DFT results

## mercury cadmium sulfide Hg2CdS3 (#5)
DFT-r2SCAN results
bulk modulus B: 26 GPa

## Ca1 Li1 O4 P1 (#159)
DFT-r2SCAN results
bulk modulus B: 46 GPa

## TiCo6Be2Ga3 intermetallic (#71)
DFT-r2SCAN results
bulk modulus B: 174 GPa

## Mo10 P1 Si5 (#97)
DFT-r2SCAN results
bulk modulus B: 258 GPa

## hafnium rhenium boride HfRe2B (#63)
DFT-r2SCAN results
bulk modulus B: 278 GPa

## Al16 Sb15 Si1 (#217)
DFT-r2SCAN results
bulk modulus B: 56 GPa

## Ra2Ni2Cu intermetallic (#164)
DFT-r2SCAN results
bulk modulus B: 28 GPa

## lithium silver lead bromide Li3Ag3PbBr8 (#166)
r²SCAN+rVV10 results
bulk modulus B: 31 GPa

## orthorhombic SrSnO3 (#62)
DFT-r2SCAN results
bulk modulus B: 162 GPa

## LaZn2Ga2 intermetallic (#139)
DFT-r2SCAN results
bulk modulus B: 80 GPa

## O11 P2 W2 (#166)
r²SCAN+U results
bulk modulus B: 90 GPa

## barium ruthenium oxide Ba2Ru3O9 (#197)
DFT-r2SCAN results
bulk modulus B: 93 GPa